- amorphous SiO2 film surface with an areal OH density of 4.1/nm², reaction [C6H5N]H* + MoO2Cl2 → [C6H5N]MoO2Cl* + HCl at a full inhibitor layer of aniline (bound by aniline + OH* → C6H6N* + H2O; 3.4 per nm²), A = 1.45 nm² per cell: HSE06-D3(BJ)//r²SCAN+rVV10 (remark: not checked against measurements; one patch of a glass that a learned potential made; the slab has a lower form) apparent barrier (transition state vs. separated reactants) 1.09 eV, ΔE‡ (from the adsorbed state) 1.78 eV, E(adsorbed products) − E(separated reactants) 0.66 eV, overall energy change of reaction from isolated reactants to isolated products 0.51 eV
- the aqueous cleavage of the Si-O bond of SiH-O at a corner of the cage Si4O6, whose other corners bear H (a cluster model of hydrogen silsesquioxane) by F⁻, 3 further explicit waters, etchant at 1 mol/L, associative path: r²SCAN-D4/SMD//B3LYP-D4 (remark: this method missed its lab check; no saddle was found, so a constrained structure stands in for it; in ωB97M-V/SMD it lies below a neighboring minimum, so is no barrier from that side) G(TS1) − G(separated reactants) for Si–F formation at 25 °C 36.1 kJ/mol
- Y-doped ferroelectric orthorhombic ZrO2 (Pca2_1) with 12.5% of the cations substituted, the dopants clustered on neighboring sites and charge-compensating vacancies on 3.12% of the O sites, fully relaxed Zr28Y4O62 supercell: r²SCAN+rVV10 (remark: not checked against measurements; the polar phase is strongly distorted) polycrystalline bulk modulus in the Hill approximation 209 GPa, isotropic aggregate shear modulus, (GV + GR)/2 90 GPa
- adlayer of atomic Mo on Mo/Si-terminated tetragonal MoSi2(110), in-plane cell area 1.25 nm²: r²SCAN+rVV10//rev-vdW-DF2 (remark: not checked against measurements) mean energy of formation per adsorbate from Mo(s) at 0.8 per nm² 2.04 eV, mean energy of formation per adsorbate from Mo(s) at 16.8 per nm² 0.73 eV